Computed values

* La4SbP2Te (space group P2/m): PBEsol DOS near EF (about ±0.2 eV) 0.331 states/eV per atom, modulus of rigidity (Hill average) 38.43 GPa, Young's modulus E in the Hill approximation 97.27 GPa, Poisson's ratio (Voigt–Reuss–Hill average) 0.266, longitudinal sound speed in the polycrystalline material 4.458 km s⁻¹, isotropic aggregate VS 2.519 km s⁻¹
* Tl2CaSe2O8 (space group R-3m): r2SCAN V/N 16 Å3/atom
* Fe3Ir (space group Immm): vdW-DF-C09 net magnetization 2.2 Bohr magnetons per atom
* AgSb2Br12 (space group P-1), biaxial ε∥ = +2.4%, (001) plane: HISS calculated band gap 0.0 eV
* TaMoTiO6 (space group P-31c): r2SCAN V/N 11 Å3/atom
* CClP (space group I4mm): AFQMC cohesive energy Ec 3.426 eV per atom
* fluorite-type Sn2Pt (space group Fm-3m), biaxial ε∥ = -1.5%, (111) plane: r2SCAN+SOC DOS near EF (about ±0.2 eV) 0.318 states/eV per atom, avg. Fermi velocity vF 8.311 10⁵ m/s, strain energy per atom 3.767 meV per atom, average in-plane stress (tensile positive) -1.864 GPa
* Ir3Fe2 (space group C2/m), magnetic configuration: parallel: WC DOS near EF (about ±0.4 eV) 1.105 states/eV per atom, near-EF spin polarization -0.49 %, maximum site-projected spin moment 2.422 μB
* InV3 (space group P4/mmm), constrained to the Nb3In lattice: HSE06 calculated band gap 0.0 eV; vs experimental value: unstrained InV3 (A15, Pm-3n): band gap 0 eV (a metal, no gap)
* CoAg3Au3In5 (space group P3m1): N12 calculated band gap 0.0 eV
* TiPd2Ag4 (space group C2/m), at 20 GPa: LDA DOS near EF (about ±0.2 eV) 0.453 states/eV per atom
* In2Au4SbBi (space group Cmme): HSE06 (remark: doubtful) DOS near EF (about ±0.4 eV) 0.363 states/eV per atom